First-principles data

crystal; symmetry; system; functional; remark; result
SiHOC(CH3)(CHC(CH3)(O))* → acac* + SiH* on Co/Si-terminated CoSi(100); -; acac: acetylacetonate; harmonic transition-state theory on r²SCAN+rVV10//rev-vdW-DF2; "the same calculation in rev-vdW-DF2 missed its lab check on barriers; the barrier may be too low, as DFT didn't follow the whole path; the slab's lower magnetic state isn't used"; "log10 k_fwd (s⁻¹) at 200 °C 1.2; log10 k_fwd (s⁻¹) at 300 °C 3.4; log10 k_fwd (s⁻¹) at 400 °C 4.9; log10 of the reverse rate constant in s⁻¹ at 300 °C, per site at unit coverages 6.0"
cubic MgZn7Se8 (magnesium zinc selenide); F-43m; Zr incorporated on the Mg sublattice (ZrMg), alloy with an ordered atomic arrangement; hybrid DFT (HSE06); -; "Zr–Se nearest-neighbour bond length for charge +2 2.54 Å; distance of the Zr atom from the lattice site, charge +2 0.04 Å; Zr–Se nearest-neighbour bond length for charge +1 2.58 Å; distance of the Zr atom from the lattice site, charge +1 0.02 Å; Zr–Se nearest-neighbour bond length for charge 0 2.61 Å; distance of the Zr atom from the lattice site, charge 0 0.01 Å"
the reaction AlCl* + H* → Al* + HCl* on Al/Ni-terminated NiAl(110); -; -; harmonic transition-state theory on RPBE//rev-vdW-DF2; -; "log10 of the forward rate constant in site⁻¹ s⁻¹ at 200 °C and unit coverages -10.6; log10 of the forward rate constant in site⁻¹ s⁻¹ at 300 °C and unit coverages -6.5; log10 of the forward rate constant in site⁻¹ s⁻¹ at 400 °C and unit coverages -3.5; log10 of the reverse rate constant in s⁻¹ at 300 °C, per site at unit coverages 11.4"
Ge-I; -; Pt on a lattice site (PtGe), electrically neutral, 1x10^20 defects/cc; HSE06 (partly with r²SCAN force constants) + T-matrix and Boltzmann transport; "the same calculation in r2SCAN missed its lab check; rough, as its electronic state depends on the k-points; rough, as an atom is too loosely held to be harmonic; the force constants are rough"; "lattice contribution to thermal conductivity at 300 K including boundary scattering with Lb = 20 nm 6.07 W/m-K; lattice contribution to thermal conductivity at 300 K including boundary scattering with Lb = 100 nm 10.4 W/m-K; lattice contribution to thermal conductivity at 300 K including boundary scattering with Lb = 1000 nm 13.8 W/m-K"